Computed values

Calculations on an O atom (bonded to 2 In, 1 Ga and 1 Zn; to 1 In, 1 Ga and 1 Zn without the defect; 3.93 Å from the defect) at an O vacancy holding one H (charge -1; as H on metal; the missing O was bonded to 2 In and 2 Ga; nearest metals In at 2.0 Å, In at 2.3 Å, Ga at 2.3 Å, Ga at 2.3 Å and In at 2.9 Å) in amorphous multicomponent oxide with In, Ga and Zn cations in a mole ratio of 3:2:1 with LAK on r2SCAN geometries (remark: such values missed their lab check; a learned potential made the glass; it may ionize in a larger cell; metals trap two of the electrons, and in HSE06 such forms are almost never as stable as charge +1; the sign means little, as η is near 1) yield a quadrupole coupling C_Q of ¹⁷O of -2.14 MHz.

With r²SCAN, we obtain for O interstitial in a TiN(001)/amorphous HfO2/TiN(001) stack (N = 8.6×10¹³ cm⁻², 1.7 Å from the electrode's outermost plane at interface 1) (remark: one site in one model; the defect moves or rebonds away from this site) a number of Bader electrons that the electrode gains from the defect of -0.92, a length of the O atom's shortest bond, to Ti of 1.89 Å and a Bader charge of the O atom of -1.27 e.

With RPBE//rev-vdW-DF2, we obtain for MoOCl4(ads) → MoCl4(ads) + O(ads) on Mo(110) at a Cl precoverage of 5.3 nm⁻² (surface cell area 1.12 nm²) (remark: this method puts whole depositions too far uphill; the layer rearranges into a higher form than its reference, and a lower one may exist; it may split as it lands) a reaction energy (each species adsorbed separately) of -0.66 eV.

Calculations on the dissociative attachment process e + TaOCl → Cl + TaO⁻ in the gas phase with ωB97M-V//ωB97X-D3(BJ) (remark: not checked against measurements; a ground state's spin is unsure; spin-contaminated; lacks the spin-orbit correction) yield a thermochemical threshold energy at 0 K of 3.53 eV.